| formula | case | functional | remark | result |
|---|---|---|---|---|
| a 5-layer stack of MoS2 in AbA CaC AbA BcB CbC stacking | sites lettered from the bottom, anions in capitals | optB86b-vdW | not checked against measurements | Δz between the facing atomic planes of layers 1 and 2 (bottom layer = 1) 3.037 angstrom; Δz between the facing atomic planes of layers 2 and 3 (bottom layer = 1) 3.036 angstrom; Δz between the facing atomic planes of layers 3 and 4 (bottom layer = 1) 3.035 angstrom; Δz between the facing atomic planes of layers 4 and 5 (bottom layer = 1) 3.059 angstrom |
| a 5-layer stack of BN in Ab Ba Cb Bc Cb stacking | sites lettered from the bottom, anions in capitals | r²SCAN+rVV10 | - | Δz between the facing atomic planes of layers 1 and 2 (bottom layer = 1) 3.289 angstrom; Δz between the facing atomic planes of layers 2 and 3 (bottom layer = 1) 3.262 angstrom; Δz between the facing atomic planes of layers 3 and 4 (bottom layer = 1) 3.269 angstrom; Δz between the facing atomic planes of layers 4 and 5 (bottom layer = 1) 3.285 angstrom |
| AbA-BaB-AbA polytype of 3-layer WS2 | registry given bottom first, anions in caps | optB86b-vdW | not checked against measurements | Δz between the facing atomic planes of layers 1 and 2 (bottom layer = 1) 3.076 angstrom; Δz between the facing atomic planes of layers 2 and 3 (bottom layer = 1) 3.076 angstrom |
| a 5-layer stack of WSe2 in AbA CaC AbA CaC AbA stacking | sites lettered from the bottom, anions in capitals | optB86b-vdW | not checked against measurements | Δz between the facing atomic planes of layers 1 and 2 (bottom layer = 1) 3.199 angstrom; Δz between the facing atomic planes of layers 2 and 3 (bottom layer = 1) 3.198 angstrom; Δz between the facing atomic planes of layers 3 and 4 (bottom layer = 1) 3.198 angstrom; Δz between the facing atomic planes of layers 4 and 5 (bottom layer = 1) 3.199 angstrom |